First-principles data

compound	symmetry	case	theory	remark	result
rhombohedral ScInGa₂O₆	R3	-	r²SCANh	-	calculated widest DOS gap near the Fermi level E_F 4.325 eV; calculated occupied-unoccupied gap 4.325 eV
PtZnGa8	-	(010) film, about 12 Å thick (on the ordered crystal's own axes)	PW91	-	DOS within ~0.2 eV of E_F 0.394 states/eV per atom
orthorhombic ordered Ge₀.₅Si₀.₅O₂	Cmmm	+1% biaxial strain in the (001) plane, {001} in the parent tetragonal cell	PBEsol	-	calculated widest DOS gap near the Fermi level E_F 2.769 eV; calculated occupied-unoccupied gap 2.769 eV
trigonal Cs₃As₅O₉	P31m	neutral O vacancy defect (v_O) (2-fold site), 34-atom cell, chemical potentials of the pure elements	vdW-DF-C09	doubtful: it includes the strain energy of another functional's geometry	energy of formation 3.33 eV
monoclinic ordered Sb₂Se₀.₅STe₁.₅	Cm	-	SevenNet-l3i5 (machine-learned potential)	-	enthalpy of formation -0.17 eV/atom
(100) monoclinic Sc₂AlN₃ surface	C2/m	thickness t = 9.2 Å	r2SCAN	-	CBM depth below vacuum 3.03 eV
monoclinic ordered In₀.₅Ga₀.₅S₀.₅Te₀.₅	C2	-	PET-OMAD-S (machine-learned potential)	-	enthalpy of formation -0.32 eV/atom
hexagonal Mg₂PCl	P-6m2	-	LDA	-	calculated widest DOS gap near the Fermi level E_F 0.974 eV; calculated occupied-unoccupied gap 0.974 eV
(100) tetragonal KLi₂PS₄ surface	I-42m	thickness t = 9.8 Å	PBE	-	CBM depth below vacuum 3.21 eV
(11-20) trigonal GaAlBAs₃ surface	P3m1	thickness t = 7.7 Å	PBE	-	E_surf 0.46 J m⁻²
trigonal Co₂NiSi₆	P-3m1	-	PBEsol	-	DOS within ~0.4 eV of E_F 0.240 states/eV per atom
RhCo2Ni	Pmm2	-	PET-OMat-S (machine-learned potential)	-	bulk modulus 155 GPa
cubic RbKTiCl₆	F-43m	-	r2SCAN	-	enthalpy of formation -2.09 eV/atom
Mo2S2SeTe	P3m1	P substituting for Se, 1 in 4	r²SCAN+rVV10	doubtful: it includes the strain energy of another functional's geometry	ΔE_sub 1.11 eV
(100) orthorhombic PtPdSi₂ surface	Pmn2₁	thickness t = 5.3 Å	PBEsol	-	work function φ 4.75 eV
monoclinic ordered K₀.₂Na₀.₈Cl	C2/m	Li atom occupying a Na lattice site (Li_Na) (site 1 of 2), on 1 of 12 sublattice sites	PBE0@PBE	-	calculated widest DOS gap near the Fermi level E_F 7.210 eV; calculated occupied-unoccupied gap 7.210 eV
(110) tetragonal FeNiZnSn surface	P4mm	thickness t = 8.6 Å	WC	-	DOS within ~0.2 eV of E_F 0.554 states/eV per atom; DOS spin polarization near E_F -25.24 %; highest spin magnetic moment among all atomic sites 2.771 μB
Al5P4As	R3m	S substituting for As, 1 in 4	PBEsol	doubtful: it includes the strain energy of another functional's geometry	ΔE_sub -0.28 eV
monoclinic Te₈S	C2	-	PBEsol	doubtful	arithmetic mean of the Voigt and Reuss shear moduli 21.23 GPa; Young's modulus E in the Hill approximation 52.47 GPa; Poisson's ratio (Hill) 0.235; polycrystalline longitudinal sound velocity 3.114 km s⁻¹; transverse elastic wave velocity in the polycrystal 1.831 km s⁻¹; Debye temperature Θ_D from the average sound velocity 193.0 K
(100) tetragonal TaZrCu surface	I4mm	thickness t = 7.2 Å	r²SCAN+SOC	doubtful: it includes the strain energy of another functional's geometry	E_surf 2.22 J m⁻²
monoclinic ordered Zn₀.₅Cd₀.₅Te	Pm	-	PBEsol	-	crystal density 5.806 g cm⁻³; mean distance to the closest neighbouring atom 2.684 Å; mean bond length at the Zn site for 4-fold coordination 2.648 Å; mean bond length at the Cd site for 4-fold coordination 2.795 Å
cubic TaW	Pm-3m	-	PET-MAD-S 1.6 (machine-learned potential)	-	volume 16.9 Å³/atom
BaCdPF	P4/nmm	(100) surface, 6.6 Å film	PBE+D3(BJ)	doubtful: it includes the strain energy of another functional's geometry	E_surf 0.89 J m⁻²
CeZrO2S2	R3m	-	SevenNet-l3i5+D3(BJ) (machine-learned potential)	-	arithmetic mean of the Voigt and Reuss shear moduli 16.76 GPa; Young's modulus E in the Hill approximation 44.91 GPa; second-order elastic constant C11 118.8 GPa; second-order elastic constant C12 33.12 GPa; second-order elastic constant C13 25.85 GPa; second-order elastic constant C33 50.49 GPa